Computed values

Within scalar-relativistic r²SCAN, a free pair of neutral rhenium and thallium atoms (spin treatment: unrestricted, state: lowest found) is found to have an expectation value of S² (1.6 Å apart) of 2.26, an expectation value of S² (1.8 Å apart) of 2.64, an expectation value of S² (2 Å apart) of 6.19, an expectation value of S² (2.2 Å apart) of 6.27, an expectation value of S² (2.4 Å apart) of 6.11 and an expectation value of S² (2.6 Å apart) of 6.21.